DFT results

compound  system  functional  remark  result
clean (100)-oriented TiN surface  surface Ti atom (bonded to 5 N, and to S of the adsorbate; 0.1 Å below the adsorbate-free surface's top heavy atom) beside intact adsorbed PhSH, coverage = 0.86/nm2  r2SCAN ΔSCF on r2SCAN+rVV10 geometries  its lab check passed, but had no case like this  core-level Ti 2p3/2 binding-energy shift (relative to the substrate's own line) 0.07 eV; initial-state part of the Ti 2p3/2 shift (relative to the substrate's own line) 0.13 eV; final-state (screening) part of the Ti 2p3/2 shift (relative to the substrate's own line) -0.06 eV
clean C54 TiSi2(001) surface  surface Ti atom (bonded to H and 8 Si, and to C and Al of the adsorbate; 0.1 Å above the adsorbate-free surface's top heavy atom) beside reacted AlMe2Cl (inserted into a surface bond), coverage = 0.64/nm2  RPBE ΔSCF on r2SCAN+rVV10 geometries  its lab check passed, but had no case like this; the thin slab distorts; the surface is metastable, as it has a lower form; other products may be lower  core-level Ti 2p3/2 binding-energy shift (relative to the substrate's own line) 0.63 eV
bare rutile TiO2(110)  surface Ti atom (bonded to 5 O, and to N of the adsorbate; 0.9 Å below the adsorbate-free surface's top heavy atom) beside the adsorbed product of the step SiMe3(NMe2) → SiMe3* + NMe2*, coverage 0.87 per nm²  r2SCAN ΔSCF on r2SCAN+rVV10 geometries  its lab check passed, but had no case like this; the product may have lower forms; less sure for a transition metal in a compound  core-level Ti 2p3/2 binding-energy shift (relative to the substrate's own line) -0.56 eV; initial-state part of the Ti 2p3/2 shift (relative to the substrate's own line) -0.62 eV; final-state (screening) part of the Ti 2p3/2 shift (relative to the substrate's own line) 0.06 eV